Within rev-vdW-DF2, SiCl2OCH(CH2N(CH3)2)(CH3)/Si-terminated NiSi2(111) is found to have a Bader net charge Q_ads of -0.24 e, a work function change upon adsorption at one adsorbate per 1.54 nm² of -0.58 eV and a harmonic ν_max of the adsorbate of 3095 cm⁻¹.

gaseous CuI (name: copper monoiodide) was studied in ωB97M-V//ωB97X-D3(BJ) (remark: includes a large, rough spin-orbit shift), where its IP_vert equals 8.76 eV.